DFT results

With PBEsol against the same mixture, we obtain for orthorhombic Co2LuB6 [Immm, orthorhombic] (compare: mixture) a ΔE vs. competing-phase mixture (PBEsol) of 50 meV atom⁻¹.
With r2SCAN+rVV10, we obtain for rhombohedral SnPb4TeS4 [R3m, rhombohedral] a cell volume per atom of 27.2 Å³/atom.
Calculations on CaCu3Ru4O12 [Im-3] with r²SCAN yield a magnetic moment of 0.25 μB/atom.
With r2SCANh, we obtain for cubic Pb2RuH6 [Fm-3m, cubic] a heat of formation of 0.06 eV atom⁻¹.
With r²SCAN, we obtain for monoclinic Si3O4BrCl3 [C2, monoclinic] a density of 1.72 g/cm3, a signed distance to the hull of all other phases (positive above) of 16 meV atom⁻¹ and a cohesive energy of the solid of 5.01 eV atom⁻¹.
With r²SCAN, we obtain for orthorhombic CdIr4CaB4 [F222, orthorhombic] a K0 of 192 GPa.
With r²SCAN, we obtain for monoclinic BiSnAuNi [P21/m, monoclinic] (no spin) a heat of formation of -0.10 eV atom⁻¹.
With r2SCAN+U, we obtain for tetragonal calcium chromate [I41/amd, tetragonal] (element: Li) a mean potential for lithium intercalation of 2.49 V and a Li insertion capacity of 164 mAh/g.
Calculations on W6Co6C [Fd-3m] with r²SCAN (remark: the magnetic order is undecided) yield a magnetic moment of 0.74 μB/atom.
Calculations on orthorhombic gadolinium borate [Pbcm, orthorhombic] with GGA-PBE yield a density of 7.14 g/cm3, a signed distance to the hull of all other phases (positive above) of 203 meV atom⁻¹ and a cohesive energy of the solid of 6.72 eV atom⁻¹.
With r²SCAN, we obtain for tetragonal AgRhDy2 [P4/mmm, tetragonal] a cell volume per atom of 21.6 Å³/atom.
Calculations on orthorhombic lithium chromate [Pmn21, orthorhombic] with r²SCAN yield a density of 2.46 g/cm3, a signed distance to the hull of all other phases (positive above) of 20 meV atom⁻¹ and a cohesive energy of the solid of 4.69 eV atom⁻¹. When Li2CrO4 (phenacite structure, R-3) is measured, the density is 2.426 g/cm³.
Calculations on Ba2SrWO6 [C2] with HSEsol yield a magnetic moment of 0.00 μB/atom.
With r2SCAN+rVV10, we obtain for K3AgI4 [P-421c] a density of 4.14 g/cm3, a signed distance to the hull of all other phases (positive above) of 25 meV atom⁻¹ and a cohesive energy of the solid of 2.78 eV atom⁻¹.
With HSE, we obtain for trigonal CuLuTe2 [P3m1, trigonal] a computed lowest direct bandgap of 2.12 eV.
With r2SCAN+U, we obtain for Al6CrGeO11(OH)3 [P1] a cell volume per atom of 8.0 Å³/atom.